DFT results

Q: What does r²SCAN molecular dynamics give for the recoil ejection of Hf from the surface of rearranged form of bare monoclinic HfO2(001), then modified (O replaced by S: 0.9 per nm²) (kick along the outward normal to the Hf atom, which has 5 Hf-O and 1 Hf-S bonds to the surface and lies 0.88 Å below the highest atom, 1.06 nm² cell at 0 K) (remark: not checked against measurements)?
A: The estimated outward kinetic energy of the ejected HfO<sub>2</sub> after a recoil of 19.66 eV is 4.62 eV and the estimated outward kinetic energy of the ejected HfO<sub>2</sub> after a recoil of 32.76 eV is 17.29 eV.